{"compound": "ordered HgTe0.5S0.5", "space_group": "R-3m, No. 166", "method": "PBEsol", "ΔE_f [eV atom⁻¹]": -0.03}
{"compound": "PbHgTe2", "space_group": "R-3m, No. 166", "system": "at a pressure of 2 GPa", "method": "r²SCAN", "relative change in volume ΔV/V_0 [%]": -3.889}
{"compound": "orthorhombic strontium dihydride", "system": "under biaxial strain of -1.2% in the (001) plane", "method": "WC", "calculated band gap [eV]": 2.90}
{"compound": "hexagonal graphite (carbon)", "system": "under biaxial strain of -1% in the (0001) plane", "method": "LDA", "remark": "without LO-TO splitting", "ω_max(Γ) [cm-1]": 1672, "experimental value": "unstrained C (hexagonal graphite, P63/mmc): highest zone-centre phonon = 1588 cm⁻¹ (298 K, E1u mode, infrared-active, infrared reflectance)"}